Calculated properties

compound	space group	case	functional	remark	result
TaN	P-6m2	I migration by the interstitial mechanism, at rest I takes a site of N and pushes that atom out	r2SCAN+rVV10 on rescaled r2SCAN geometries	not checked against measurements; the small cell strains the interstitial, raising its energy; the small cell strains the saddle, raising its energy; a lower path may have been missed	activation barrier for 3D migration neglecting zero-point vibrational energy 7.25 eV; ZPE-corrected 3D migration barrier (ZPE from r2SCAN) 7.24 eV
MoN	Pnma	P migration by the interstitial mechanism, at rest P takes a site of N and pushes that atom out	RPBE on rescaled r2SCAN geometries	not checked against measurements; the small cell strains the interstitial, raising its energy; the small cell strains the saddle, raising its energy; a lower path may have been missed; reaching this path from the most stable site may cost more	activation barrier for 3D migration neglecting zero-point vibrational energy 3.79 eV; ZPE-corrected 3D migration barrier (ZPE from r2SCAN) 3.78 eV
CoAl	Pm-3m	He migration by the interstitial mechanism	PBEsol on rescaled r2SCAN geometries	not checked against measurements; run without spin, though r2SCAN would give the crystal moments; the barrier differs much at the rougher settings that chose the path	activation barrier for 3D migration neglecting zero-point vibrational energy 0.32 eV; ZPE-corrected 3D migration barrier (ZPE from r2SCAN) 0.30 eV
aluminum	Fm-3m	migration of the iodine interstitial, at rest I takes a site of Al and pushes that atom out	PBEsol on rescaled r2SCAN geometries	not checked against measurements; the small cell strains the interstitial, raising its energy; the small cell strains the saddle, raising its energy; a lower path may have been missed; reaching this path from the most stable site may cost more	activation barrier for 3D migration neglecting zero-point vibrational energy 0.89 eV; ZPE-corrected 3D migration barrier (ZPE from r2SCAN) 0.89 eV
niobium disilicide	P6_222	migration of the hydrogen interstitial	RPBE on rescaled r2SCAN geometries	not checked against measurements	activation barrier for 3D migration neglecting zero-point vibrational energy 0.49 eV; ZPE-corrected 3D migration barrier (ZPE from r2SCAN) 0.46 eV
platinum dialuminide	Fm-3m	migration of the boron interstitial, at rest B takes a site of Pt and pushes that atom out	RPBE on rescaled r2SCAN geometries	not checked against measurements; the lowest interstitial has a host atom off its site, which may take a high barrier to reach; in the undisturbed crystal it would dissolve less, bind to vacancies much more strongly and perhaps move faster; reaching this path from the most stable site may cost more	activation barrier for 3D migration neglecting zero-point vibrational energy 1.15 eV; ZPE-corrected 3D migration barrier (ZPE from r2SCAN) 1.18 eV
dinickel silicide	Pnma	migration of the argon interstitial, at rest Ar takes a site of Si and pushes that atom out	r2SCAN+rVV10 on rescaled r2SCAN geometries	not checked against measurements; the whole cell distorts with the interstitial, so it may depend much on the cell's size; the small cell strains the interstitial, raising its energy; the small cell strains the saddle, raising its energy; one hop wasn't confirmed by a DFT saddle, so a barrier may be higher; a lower path may have been missed; reaching this path from the most stable site may cost more	activation barrier for 3D migration neglecting zero-point vibrational energy 1.04 eV; ZPE-corrected 3D migration barrier (ZPE from r2SCAN) 1.03 eV
titanium trialuminide	I4/mmm	migration of the phosphorus interstitial, on the way P takes a site of Al and pushes that atom out	r2SCAN meta-GGA	not checked against measurements	activation barrier for 3D migration neglecting zero-point vibrational energy 1.49 eV; migration energy for three-dimensional diffusion including zero-point energy 1.48 eV
purple plague	Fm-3m	migration of the argon interstitial, on the way Ar takes a site of Al and pushes that atom out	PBEsol on rescaled r2SCAN geometries	not checked against measurements	activation barrier for 3D migration neglecting zero-point vibrational energy 0.63 eV; ZPE-corrected 3D migration barrier (ZPE from r2SCAN) 0.62 eV
gold	Fm-3m	migration of the nitrogen interstitial	r2SCAN meta-GGA	this method missed its lab check on diffusivities	activation barrier for 3D migration neglecting zero-point vibrational energy 0.69 eV; migration energy for three-dimensional diffusion including zero-point energy 0.65 eV
tantalum hemicarbide	P-3m1	migration of the chlorine interstitial, at rest Cl takes a site of C and pushes that atom out	PBEsol on rescaled r2SCAN geometries	not checked against measurements; the lowest interstitial has a host atom off its site, which may take a high barrier to reach; in the undisturbed crystal it would dissolve less, bind to vacancies more strongly and perhaps move faster; one hop wasn't confirmed by a DFT saddle, so a barrier may be higher; reaching this path from the most stable site may cost more	activation barrier for 3D migration neglecting zero-point vibrational energy 3.86 eV; ZPE-corrected 3D migration barrier (ZPE from r2SCAN) 3.85 eV
tungsten disilicide	I4/mmm	migration of the fluorine interstitial	RPBE on rescaled r2SCAN geometries	not checked against measurements	activation barrier for 3D migration neglecting zero-point vibrational energy 0.44 eV; ZPE-corrected 3D migration barrier (ZPE from r2SCAN) 0.43 eV
copper	Fm-3m	migration of the bromine interstitial, on the way Br takes a site of Cu and pushes that atom out	RPBE on rescaled r2SCAN geometries	not checked against measurements; the small cell strains the interstitial, raising its energy; the small cell strains the saddle, raising its energy; one hop wasn't confirmed by a DFT saddle, so a barrier may be higher	activation barrier for 3D migration neglecting zero-point vibrational energy 0.29 eV; ZPE-corrected 3D migration barrier (ZPE from r2SCAN) 0.26 eV
OsAl	Pm-3m	migration of the helium interstitial	r2SCAN+rVV10 on rescaled r2SCAN geometries	not checked against measurements	activation barrier for 3D migration neglecting zero-point vibrational energy 0.64 eV; ZPE-corrected 3D migration barrier (ZPE from r2SCAN) 0.64 eV
molybdenum phosphide	P-6m2	migration of the oxygen interstitial	r2SCAN+rVV10 on rescaled r2SCAN geometries	not checked against measurements	activation barrier for 3D migration neglecting zero-point vibrational energy 2.39 eV; ZPE-corrected 3D migration barrier (ZPE from r2SCAN) 2.37 eV
Ru2Al3	I4/mmm	migration of the bromine interstitial	PBEsol on rescaled r2SCAN geometries	not checked against measurements; the small cell strains the interstitial, raising its energy; the small cell strains the saddle, raising its energy; reaching this path from the most stable site may cost more	activation barrier for 3D migration neglecting zero-point vibrational energy 2.98 eV; ZPE-corrected 3D migration barrier (ZPE from r2SCAN) 2.97 eV